Compound  System  Theory  Al–Cl separation for the bond created by the reaction [Å]  Al–Cl Mayer BO (bond made in the reaction)
the product complex of the gas-phase ligand exchange ZrCl4 + Al(N(CH3)2)3 → Zr(N(CH3)2)Cl3 + Al(N(CH3)2)2Cl  singlet  ωB97X-D3(BJ)  2.13  1.16
product complex (PC) for the ligand exchange CrO$_2$Cl$_2$(g) + AlI$_3$(g) → CrO$_2$ClI(g) + AlClI$_2$(g)  singlet  ωB97X-D3(BJ)  2.09  1.21